Calculated properties

* O vacancy near the a-Al2O3/SnO(001) interface, within a-Al2O3, 1.5 Å beyond interface 2, first shell of 3 Al: HSE06+D3(BJ) (remark: one site in one model; shallow levels aren't counted) stable charge state for E_F from E_V to E_C in SnO 0.00 e